Simulation summary

compound, space group, theory, result
ThTe₃, P2₁/m, r²SCAN+rVV10, occupied Te 5p band centre relative to the VBM -1.92 eV
MgTiIr₄Zn₂, P4/mmm, DFT (r2SCAN), enthalpy of formation -0.55 eV/atom
SrPdPtIn₅, Imm2, DFT (r2SCAN), energy width ΔE of the hyperbolic window 0.00 eV; average imaginary part of the interband relative permittivity (800–2500 nm) 41
NbSeS, P6₃mc, r²SCAN+rVV10 shifted to the HSE06 gap, refractive index for 589 nm light polarised normal to the c axis 3.05; c-axis refractive index at 589 nm 2.47
Zr3RhAl3Si2, P-62m, DFT (r2SCAN), absorption cross section per unit volume of a small sphere in water from 400 to 700 nm 12 μm²/μm³; absorption cross section per unit volume of a small sphere in water from 700 to 1350 nm 4.5 μm²/μm³
CaPd2Au5, Pbam, DFT (r2SCAN), Ca-site V_zz 0.83 ×10²¹ V/m²; (V_xx − V_yy)/V_zz at the Ca site 0.62; magnitude of the Ca quadrupole coupling constant 0.815 MHz; maximum calcium nuclear quadrupole resonance (NQR) frequency 0.168 MHz; Pd-site V_zz -2.83 ×10²¹ V/m²; (V_xx − V_yy)/V_zz at the Pd site 0.38
NaAcF₄, P4/mmm, DFT (r2SCAN), F-site V_zz -0.55 ×10²¹ V/m²; (V_xx − V_yy)/V_zz at the F site 0.94
BaAgAu₂Zn₂, P3̄m1, DFT (r2SCAN), mean net atomic charge of Ba from Bader analysis 1.32 e; mean net atomic charge of Ag from Bader analysis -0.01 e; mean net atomic charge of Au from Bader analysis -0.99 e; mean net atomic charge of Zn from Bader analysis 0.33 e
CaSn₅, Cmmm, DFT (r2SCAN), average volume of calcium atoms by Bader partitioning 15.0 Å^3; average volume of tin atoms by Bader partitioning 30.4 Å^3
Ac₄Cu₃MnO₁₂, Im3̄m, hybrid DFT (HSE06), computed VBM–CBM gap 0.00 eV
CuZnMo₂O₈, P1, r²SCAN+U, number of electrons in occupied 3d states per Cu atom 9.1; occupied Cu 3d band centre relative to the VBM -3.18 eV; number of electrons in occupied 3d states per Zn atom 9.9; occupied Zn 3d band centre relative to the VBM -4.22 eV; number of electrons in occupied 4d states per Mo atom 3.4; occupied Mo 4d band centre relative to the VBM -4.03 eV
SrCuAgSn2, I-4m2, DFT (r2SCAN), Sr-site V_zz 0.87 ×10²¹ V/m²; (V_xx − V_yy)/V_zz at the Sr site 0.00; magnitude of the Sr quadrupole coupling constant 6.40 MHz; maximum strontium nuclear quadrupole resonance (NQR) frequency 1.07 MHz; Cu-site V_zz -0.50 ×10²¹ V/m²; (V_xx − V_yy)/V_zz at the Cu site 0.00
MnAuTe₄, C2/m, r²SCAN+rVV10, atomic volume 26.7 Å³/atom
Ba₂Cu₃RhF₁₂, R3̄m, r²SCAN+U, Cu–F nearest-neighbor distance 1.93 angstrom; Rh–F nearest-neighbor distance 1.97 angstrom; Ba–F nearest-neighbor distance 2.74 angstrom
K₄HfO₄, P1̄, DFT (r2SCAN), average volume of potassium atoms by Bader partitioning 20.8 Å^3; average volume of hafnium atoms by Bader partitioning 13.5 Å^3; average volume of oxygen atoms by Bader partitioning 20.7 Å^3
La₃CuSnS₇, P6₃, r²SCAN with spin–orbit coupling, VB spin splitting 23 meV; energy separation of the spin-split conduction bands 5 meV
Co, P6/mmm, DFT (r2SCAN), real part ε_1 of the complex permittivity for 633 nm light -17; ε_2 at 633 nm 30
ZrFe₄As₂, P4₂/mnm, DFT (r2SCAN), enthalpy of formation -0.35 eV/atom
Ti₃Rh, Cmcm, DFT (r2SCAN), G-modulus 61.4 GPa; elastic modulus (E) 162 GPa; Poisson's ratio 0.32; crystallographic density D_x 6.52 g/cm^3; bulk modulus B 148 GPa; universal elastic anisotropy index 0.18
Cu4Al, I4/m, DFT (r2SCAN), average volume of copper atoms by Bader partitioning 13.2 Å^3; average volume of aluminum atoms by Bader partitioning 7.0 Å^3
Y2MnAlC, P4/mmm, DFT (r2SCAN), d(log moment)/d(log volume) 0.74; bulk modulus B 86.9 GPa
ZrTi₂Co, Cmcm, DFT (r2SCAN), average imaginary part of the interband relative permittivity (800–2500 nm) 34
Mn₂RhTe₆, P3̄1m, r²SCAN+rVV10, Mn spin moment magnitude (with SOC) 3.61 μ_B
Cs₄La₃PuS₈, R3̄m, r²SCAN+rVV10, m_e* 12.00 m0
Ba₃Ge₂P₄, C2/c, r²SCAN+rVV10, m_h* along a 1.0 m0; effective mass of holes along c* 1.5 m0; m_h* along b 2.2 m0
CrZrF₆, I4/mmm, r²SCAN+U, θ_CW -5.9 K
C₁₇H₁₅N₂O₃P, P1̄, r²SCAN+rVV10, DOS effective mass m_d* of the conduction band 7.6 m0; 300 K effective density of conduction-band states N_C 5.2e+20 per cm³; energy difference between the first and second conduction bands 0.03 eV; hole DOS effective mass 14 m0; valence-band effective DOS at 300 K 1.3e+21 per cm³; VB1–VB2 splitting 0.04 eV
Cs₂MnBr₄Cl₂, I4/mmm, r²SCAN+U+rVV10, E(VB) − E(VB−1) in the spin channel of the valence-band maximum 0.32 eV
YCo₂Ga₅, Immm, DFT (r2SCAN), absorption cross section per unit volume of a small sphere in water from 400 to 700 nm 13 μm²/μm³; absorption cross section per unit volume of a small sphere in water from 700 to 1350 nm 6.2 μm²/μm³
Pu₂RuPb, P4/mmm, DFT (r2SCAN), Ru-site V_zz 5.08 ×10²¹ V/m²; (V_xx − V_yy)/V_zz at the Ru site 0.81; magnitude of the Ru quadrupole coupling constant 56.5 MHz; maximum ruthenium nuclear quadrupole resonance (NQR) frequency 15.4 MHz; Pb-site V_zz -46.4 ×10²¹ V/m²; (V_xx − V_yy)/V_zz at the Pb site 0.06
Hf₄N₅, I4/m, DFT (r2SCAN), enthalpy of formation -1.85 eV/atom
Ba2Au5Ga2, P4/mmm, DFT (r2SCAN), computed VBM–CBM gap 0.00 eV